{"compound": "tetragonal TaVSi2As2", "space_group": "P4mm", "system": "+3.6% biaxial strain in the (110) plane", "method": "DFT (r2SCAN)", "average volume per atom [A^3/atom]": 16.1}
{"compound": "orthorhombic Ba2SrNb3O9", "space_group": "Cmmm", "method": "DFT (PBEsol)", "average volume per atom [A^3/atom]": 13.3}
{"compound": "tetragonal Ti4CoNi3Ge4", "space_group": "I-42m", "method": "DFT (PBEsol)", "average volume per atom [A^3/atom]": 13.6}
{"compound": "ScPd5Sb", "space_group": "P4/mmm", "method": "PET-MAD-S 1.6 (machine-learned potential)", "average volume per atom [A^3/atom]": 17.2}
{"compound": "LaIr2Zn2", "space_group": "I4/mmm", "method": "hybrid DFT (HSE06)", "average volume per atom [A^3/atom]": 18.7}
{"compound": "rhombohedral PdAuSn", "space_group": "R3m", "method": "DFT (r2SCAN)", "average volume per atom [A^3/atom]": 20.6}
{"compound": "tetragonal Ta5Cu3", "space_group": "P4/mmm", "method": "BEEF-vdW", "average volume per atom [A^3/atom]": 16.1}
{"compound": "MoS3", "space_group": "Pnma", "method": "rev-vdW-DF2", "average volume per atom [A^3/atom]": 23.8}
{"compound": "rhombohedral CoPd2PtTe6", "space_group": "R-3", "system": "at 1 GPa", "method": "MACE-MPA-0 (machine-learned potential)", "average volume per atom [A^3/atom]": 23.3}
{"compound": "Zr6RuSi2", "space_group": "P-62m", "method": "DFT (r2SCAN)", "average volume per atom [A^3/atom]": 19.7}
{"compound": "tetragonal TiAlV2Pd12", "space_group": "I4/mmm", "method": "MACE-MPA-0 (machine-learned potential)", "average volume per atom [A^3/atom]": 15.0}
{"compound": "tetragonal ZrCrGe", "space_group": "I4/mmm", "method": "DFT (r2SCAN)", "remark": "not the ground state; doubtful", "average volume per atom [A^3/atom]": 16.2}